Task: estimate the r²SCAN+rVV10 result for tantalum ditelluride (No. 194) (layer: kind 1 of 2).
Answer: layer thickness between outermost nuclei 3.60 Å, layer strain when freed 0.0 %, layer spacing in the crystal 6.91 Å and shortest contact between layers 3.93 Å

Q: What does r²SCAN+rVV10 give for TaS5 (No. 11)?
A: The layer thickness between outermost nuclei is 4.19 Å, the layer spacing in the crystal is 6.27 Å and the shortest contact between layers is 3.57 Å.

Q: What does r²SCAN+rVV10 give for molybdenum trioxide (No. 62)?
A: The layer thickness between outermost nuclei is 6.26 Å, the layer spacing in the crystal is 6.88 Å and the shortest contact between layers is 2.77 Å.

Task: estimate the r²SCAN+rVV10 result for WSe2 (P63/mmc).
Answer: layer thickness between outermost nuclei 3.33 Å, layer strain when freed 0.0 %, layer spacing in the crystal 6.57 Å and shortest contact between layers 3.76 Å